{"compound": "h-MgO", "method": "HSE06 with spin-orbit coupling where it matters, over all directions", "mean electron mass [m_e]": 0.38}
{"compound": "Al5Cu2Li3S10", "space_group": "No. 33", "method": "r2SCAN, without spin-orbit coupling, over all directions", "mean electron mass [m_e]": 0.46}
{"compound": "Al5Ga2IrO12", "space_group": "No. 146", "method": "HSE06 with spin-orbit coupling where it matters, over all directions", "mean electron mass [m_e]": 0.40}
{"compound": "Al4Ge3O12", "space_group": "No. 18", "system": "carriers: electrons", "method": "HSE06 with spin-orbit coupling where it matters, over all directions", "mean electron mass [m_e]": 0.41}
{"compound": "AlBaLaO6Sn", "space_group": "No. 216", "method": "r2SCAN", "remark": "or more", "mean electron mass [m_e]": 50.00}
{"compound": "CdClHO", "space_group": "No. 160", "method": "r2SCAN+rVV10, without spin-orbit coupling, over all directions", "mean electron mass [m_e]": 0.33}
{"compound": "As6Ge5O25", "space_group": "No. 148", "method": "r2SCAN+rVV10", "mean electron mass [m_e]": 0.49}
{"compound": "BiCa2I", "space_group": "No. 166", "method": "r2SCAN+rVV10, without spin-orbit coupling, over all directions", "mean electron mass [m_e]": 0.41}
{"compound": "orthorhombic perovskite GeO3Zn", "method": "HSE06 with spin-orbit coupling where it matters, over all directions", "mean electron mass [m_e]": 0.27}
{"compound": "AlAs3Ga2Ge3O18", "space_group": "No. 102", "method": "r2SCAN+rVV10", "mean electron mass [m_e]": 0.30}
{"compound": "CdRe2O8", "space_group": "Pa-3", "system": "carriers: electrons", "method": "HSE06 with spin-orbit coupling where it matters, over all directions", "mean electron mass [m_e]": 5.56}
{"compound": "LiMgZnAlS4", "space_group": "Pc", "method": "r2SCAN, without spin-orbit coupling, over all directions", "mean electron mass [m_e]": 0.30}